Crystal & Space group & Method & Result \\
\hline
NbNBr$_2$ & P2$_1$/m & r2SCAN+rVV10 & magnetic moment per atom 0.0 μB/atom \\
Cs$_3$In$_5$Ga$_4$ & I$\bar{4}$m2 & r²SCAN & ΔE$_f$ -0.3 eV atom⁻¹ \\
Ti$_2$W$_4$Tc & Cmmm & r²SCAN & magnetic moment per atom 0.0 μB/atom \\
Na$_2$Li$_4$Br$_3$Cl$_3$ & P4mm & r²SCAN & ΔE$_f$ -1.9 eV atom⁻¹ \\